formula & symmetry & theory & result \\
\hline
TiCoBi & F$\bar{4}$3m & DFT-PBEsol & lowest optical phonon frequency at Γ (imaginary shown as negative) 206.9 cm⁻¹; direction-averaged optical dielectric constant 22.16; long-wavelength refractive index n$_∞$ averaged over polarisation directions 4.708; extraordinary minus ordinary refractive index 0.000 \\
La$_3$Cu$_2$ & I4/mmm & hybrid DFT (HSE06) & lowest optical phonon frequency at Γ (imaginary shown as negative) 51.98 cm⁻¹ \\